Simulation summary

PET-MAD-S 1.6 (machine-learned potential) gives Ti7C3N4 (R3m) (biaxial ε∥ = -0.75%, (11-20) plane) a strain energy per atom of 1.765 meV per atom and an avg. in-plane stress (+ = tension) of -3.940 GPa. MACE-MPA-0 (machine-learned potential) predicts that ZnMgGe2O6 (R3) (biaxial ε∥ = -1%, (0001) plane) has a strain energy per atom of 2.683 meV per atom and an avg. in-plane stress (+ = tension) of -4.267 GPa. MACE-MPA-0 (machine-learned potential) gives Fe4Sr4O11 (Cmmm) (-1% axial strain in the [001] direction) a strain energy per atom of 0.906 meV per atom and a σ_uniaxial (tensile > 0) of -2.272 GPa. PET-MAD-S 1.6 (machine-learned potential) gives AlCuNBr (I212121) (biaxial ε∥ = +1.6%, (001) plane) a strain energy per atom of 5.134 meV per atom and an avg. in-plane stress (+ = tension) of 3.074 GPa. CHGNet 0.3.0 (machine-learned potential) gives zinc-blende gallium nitride (biaxial ε∥ = -2.4%, (001) plane) a strain energy per atom of 8.707 meV per atom and an avg. in-plane stress (+ = tension) of -4.779 GPa. MACE-MPA-0 (machine-learned potential) gives Al2AgCuSc4 (P4/mmm) (+2% (001) biaxial strain, out-of-plane dimension fixed) a strain energy per atom of 7.365 meV per atom and an avg. in-plane stress (+ = tension) of 2.947 GPa. SevenNet-l3i5 (machine-learned potential) gives NiCo3Fe4 (Pmm2) (biaxial ε∥ = -2%, (010) plane) a strain energy per atom of 9.470 meV per atom and an avg. in-plane stress (+ = tension) of -6.692 GPa. PET-OMAD-S (machine-learned potential) gives BST50 (BaSrTi2O6) (Fm-3m) (biaxial ε∥ = -3%, (001) plane) a strain energy per atom of 26.22 meV per atom and an avg. in-plane stress (+ = tension) of -12.28 GPa. optB88-vdW gives NbZrN2 (I41/amd) (+3% (001) biaxial strain, out-of-plane dimension fixed) (remark: doubtful: it includes the strain energy of another functional's geometry) a strain energy per atom of -9.708 meV per atom. PET-OMat-S (machine-learned potential) gives NiTi7Si8 (Pm) (-2.25% (001) biaxial strain, out-of-plane dimension fixed) a strain energy per atom of 16.41 meV per atom and an avg. in-plane stress (+ = tension) of -8.429 GPa. GGA-PBE predicts that AlGaNP (P3m1) (biaxial ε∥ = -2%, (0001) plane) has a strain energy per atom of 9.807 meV per atom and an avg. in-plane stress (+ = tension) of -5.054 GPa. GFN1-xTB (tight binding) predicts that ordered Sn0.25Ge0.5Si0.25 (Cm) (+1.5% axial strain in the [100] direction) has a strain energy per atom of 1.638 meV per atom and a σ_uniaxial (tensile > 0) of 1.368 GPa. optB86b-vdW predicts that MoWS2Se2 (P-6m2) (+3.6% (0001) biaxial strain, out-of-plane dimension fixed) has a strain energy per atom of 36.44 meV per atom and an avg. in-plane stress (+ = tension) of 7.921 GPa. r²SCAN predicts that ordered AlAs0.5Sb0.5 (P3m1) (+2% axial strain in the [1-100] direction) has a strain energy per atom of 3.163 meV per atom and a σ_uniaxial (tensile > 0) of 1.956 GPa. SevenNet-0 (machine-learned potential) predicts that cobalt(II) sulfate (CoSO4) (Cmcm) (biaxial ε∥ = +2.4%, (100) plane) has a strain energy per atom of 3.241 meV per atom and an avg. in-plane stress (+ = tension) of 1.879 GPa. SevenNet-l3i5 (machine-learned potential) gives NbHf2TiO8 (Cmm2) (+4.5% shear, axes [001] and [100]) a strain energy per atom of 5.473 meV per atom and a shear component of the stress tensor of 3.216 GPa. PET-OMAD-S (machine-learned potential) gives PtAu (R-3m) (-0.8% biaxial strain in the (0001) plane) a strain energy per atom of 1.904 meV per atom and an avg. in-plane stress (+ = tension) of -2.483 GPa. PET-MAD-S 1.6 (machine-learned potential) predicts that Au2P3 (C2/m) (+0.8% axial strain in the [010] direction) has a strain energy per atom of 0.420 meV per atom and a σ_uniaxial (tensile > 0) of 0.875 GPa. MACE-MPA-0 (machine-learned potential) gives a sheet of In8Te2Se5S (+3% uniaxial strain in its plane, at right angles to a shortest lattice vector) a strain energy per atom of 4.534 meV per atom and a uniaxial stress (tension positive) of 1.294 N/m. GFN1-xTB (tight binding) gives ordered Zr0.25Ti0.75N (Pm-3m) (+1% axial strain in the [001] direction) a strain energy per atom of 1.088 meV per atom and a σ_uniaxial (tensile > 0) of 3.237 GPa. MACE-MPA-0 (machine-learned potential) predicts that a sheet of tungsten ditelluride (WTe2) (uniaxial ΔL/L0 = +1% along the in-plane direction orthogonal to a shortest lattice vector) has a strain energy per atom of 0.997 meV per atom and a uniaxial stress (tension positive) of 0.859 N/m. GGA-PBEsol predicts that a sheet of HfZrSe4 (+2.4% biaxial strain in its plane) has a strain energy per atom of 11.37 meV per atom and an avg. in-plane σ2D (tension > 0) of 1.815 N/m. SevenNet-l3i5 (machine-learned potential) predicts that Mo2WNbTa2 (Cmm2) (biaxial ε∥ = -0.5%, (100) plane) has a strain energy per atom of 0.609 meV per atom and an avg. in-plane stress (+ = tension) of -1.158 GPa. GFN1-xTB (tight binding) gives NiCoSi4 (C2/m) (biaxial ε∥ = +2%, (001) plane) a strain energy per atom of 3.921 meV per atom and an avg. in-plane stress (+ = tension) of 2.170 GPa. MACE-MPA-0 (machine-learned potential) predicts that BaSnGe3O9 (P-6c2) (+1.2% biaxial strain in the (10-10) plane) has a strain energy per atom of 2.296 meV per atom and an avg. in-plane stress (+ = tension) of 1.923 GPa. PET-OMat-S (machine-learned potential) gives Ti6CN5 (C2/m) (biaxial ε∥ = +1.5%, (100) plane) a strain energy per atom of 6.975 meV per atom and an avg. in-plane stress (+ = tension) of 7.587 GPa. SevenNet-l3i5 (machine-learned potential) gives RuOS (Pmn21) (biaxial ε∥ = +0.8%, (001) plane) a strain energy per atom of 0.815 meV per atom and an avg. in-plane stress (+ = tension) of 1.238 GPa. PET-OMat-S (machine-learned potential) gives Ge11C (P3m1) (biaxial ε∥ = -0.8%, (0001) plane) a strain energy per atom of 1.294 meV per atom and an avg. in-plane stress (+ = tension) of -1.208 GPa. GGA-PBEsol gives LiSbS2 (R-3m) (+1% uniaxial strain along [11-20]) a strain energy per atom of 0.481 meV per atom and a σ_uniaxial (tensile > 0) of 0.887 GPa. PET-OMat-S (machine-learned potential) predicts that TaNbMo3 (R3m) (+3.6% uniaxial strain along [1-100]) has a strain energy per atom of 11.87 meV per atom and a σ_uniaxial (tensile > 0) of 6.081 GPa. MACE-MPA-0 (machine-learned potential) predicts that TaNbN2 (Pmm2) (+4.5% shear strain between [100] and [001]) has a strain energy per atom of 8.834 meV per atom and a shear component of the stress tensor of 5.722 GPa. rVV10 gives GeBiSbTe4 (R3m) (biaxial ε∥ = -1.6%, (0001) plane) a strain energy per atom of 3.482 meV per atom and an avg. in-plane stress (+ = tension) of -1.048 GPa.